Computed values

Within HSE06 on r²SCAN geometries, a Zn atom (bonded to 4 O at 1.96 to 2.03 Å) in amorphous In-Zn mixed oxide with a molar In-to-Zn ratio of 1:3 (no defects, quench #1) (remark: such values missed their lab check; a learned potential made the glass) is found to have a ⁶⁷Zn NQCC (C_Q) of 37.6 MHz.
gaseous TaH3 (name: tantalum trihydride) was studied in ωB97X-D3(BJ), where its zero-point energy correction equals 0.432 eV.
Within transition-state theory on rev-vdW-DF2//r²SCAN+rVV10 (no better than guessing on published processes), the initial uptake of bis(ethylcyclopentadienyl)ruthenium after the inhibitor 3-hexyne (100 Pa; a layer with a one-molecule gap in each cell wherever it stays) on bare Ru(0001) versus amorphous TiO2 with 4.1 OH per nm² (precursor at 10 Pa) (remark: this method missed its lab check on sticking probabilities; first steps on ideal surfaces, not a film's selectivity; one patch of a glass that a learned potential made; this approach missed its lab check on selectivity; uptake on Ru(0001) is rough; uptake on TiO2 is rough) is found to have a log10(R_Ru(0001)/R_TiO2) for uptake at 150 °C of 7.0, a log10(R_Ru(0001)/R_TiO2) for uptake at 250 °C of 4.7 and a log10(R_Ru(0001)/R_TiO2) for uptake at 350 °C of 3.5.
Si at the Σ3 (111)[1-10] STGB in bcc Mo (1.45 solute atoms/nm²) was studied in RPBE (remark: the same calculation in r2SCAN missed its lab check), where its impurity segregation energy at its preferred segregation site, relative to its preferred site in bulk molybdenum (negative if bound) equals -0.86 eV.
N,N'-dimethylacetamidinate (Me-amd) dissociation Al(Me-amd)I2* → AlI2* + Me-amd* on Al/Ni-terminated NiAl(110) (Me-amd: N,N'-dimethylacetamidinate) was studied in harmonic transition-state theory on RPBE//rev-vdW-DF2, where its log10(k_rev/s⁻¹) at 300 °C, per site at unit coverages equals 7.1 and its base-10 logarithm of the reactive sticking coefficient at 300 °C equals -14.4.
A Zn atom (neighbours O at 1.90, 1.98 and 2.03 Å; H at 1.82 Å; nearest metal Zn at 3.02 Å; 1.82 Å from the defect) at an O vacancy holding one H (charge +1; as H on metal; the missing O was bonded to 2 In and 2 Zn; nearest metals Zn at 1.8 Å, Zn at 1.9 Å, In at 2.0 Å, In at 2.6 Å and In at 3.7 Å) in a-InGaZnO (In:Ga:Zn = 4:2:3) was studied in r²SCAN ΔSCF (remark: not checked against measurements; a learned potential made the glass; without the cell's charged background, about 0.2 eV higher per unit of positive charge), where its XPS chemical shift ΔEb of the Zn 2p level relative to its mean in the defect-free film equals 0.32 eV.
the reaction BCl(PH3)(g) + e⁻ → BCl(g) + PH3⁺(g) + 2e⁻ was studied in B2GP-PLYP-D3(BJ)//ωB97X-D3(BJ) (remark: not checked against measurements; a ground state's spin is unsure; the neutral has a lower form), where its reaction threshold energy from thermochemistry at 0 K equals 9.72 eV.
A C interstitial paired with Si-site Ti (C_i–Ti_Si) in 4H-carborundum (4H polytype, charge -2, Cs symmetry, local vibrational mode: the highest of 2, mainly a stretch of C-C) was studied in PBEsol at r²SCAN's lattice, where its harmonic vibrational frequency equals 1326 cm^-1.
Within PBE0-D3(BJ) on r²SCAN+rVV10 geometries, the reaction Ge-S + HF → Ge-F + H-S of one molecule with one Ge-S bond in amorphous GeS2 (at one 2.23 Å bond picked as typical, with the attacked Ge bonded to 4 S, and the leaving S to 2 Ge at an angle of 109° to the bond) (remark: not checked against measurements; a learned potential made the glass) is found to have a relative energy ΔE of the reactant complex (free gas + empty glass = 0) of 0.06 eV.
a single Cu adatom on Cu(110) was studied in DFT (PBEsol) (remark: the same calculation in r2SCAN+rVV10 missed its lab check on barriers), where its Ed (hopping, easiest direction) equals 0.325 eV, its surface migration energy by the hopping mechanism, second easiest direction equals 1.345 eV and its exchange diffusion barrier with a surface atom equals 0.390 eV.
Within r²SCAN+rVV10, polar orthorhombic (Pca21) Hf0.5Zr0.5O2 with Ba on 6.25% of the cation sites and compensating vacancies on 3.12% of the O sites ((001) film at -2% biaxial strain, one quasi-random Hf15Zr15Ba2O62 cell) is found to have an ECN(Ba) of 6.7, an average bond length lav of Ba of 2.591 Å, an ECN(Hf) of 6.6, an average bond length lav of Hf of 2.112 Å, an ECN(Zr) of 6.5 and an average bond length lav of Zr of 2.125 Å.
Within r²SCAN+rVV10, oxygen vacancy (V_O) in the vicinity of the Al2O3/Al0.25Ga0.75N(0001) interface (0.8 Å into the amorphous Al2O3 from interface 1, the Ga face, (0001), of Al0.25Ga0.75N against Al2O3, total charge 0, reaction: the O vacancy + H2 → 2 H on its cations) (remark: one path at one site in one model; an end point may not be fully relaxed; not checked against measurements) is found to have an EIS − E(site⁰) − E(H2, gas) of 0.80 eV.
Within r²SCAN+rVV10, the reaction BH3(g) + H* → BH2* + H2(g) (exchange with a surface group; the two bonds swap partners) at a surface Ge atom next to Si on H-covered Si(001)-2×1 (2.36 nm² cell) (remark: not checked against measurements) is found to have an E_rxn (separated products vs. separated reactants) of -0.14 eV.
Within RPA@PBEsol//r²SCAN+rVV10, MeNH2 adsorbed on bare W(110) (coverage 0.88 × 10¹⁴ cm⁻², molecular state) (remark: not checked against measurements) is found to have a binding energy to the surface (negative if bound) of -1.34 eV.
A Ti atom (in Cl3Ti; bonded to 3 Cl, and to 2 O of the surface) of reacted TiCl4 (split into Cl3Ti (on Hf and O) and Cl (on Hf)) on clean m-HfO2(001) (adsorbed at an areal density of 0.95/nm²) was studied in r²SCAN on r²SCAN+rVV10 geometries (remark: the surface is metastable, as it has a lower form; other products may be lower), where its Bader atomic charge q(Ti) in the electronic ground state equals 2.09 e.
(benzene)(1,3-cyclohexadiene)ruthenium adsorbed on bare RuAl(110) (coverage 1.00 per nm², reacted: split into RuC12H13 (on Al and Ru) and H (on Ru), 3 Ru-C and 1 C-H bonds opened) was studied in r²SCAN+rVV10 (remark: this method missed its lab check; other products may be lower), where its reactive adsorption energy E_ads vs. gas-phase adsorbate (more negative = stronger binding) equals -3.42 eV.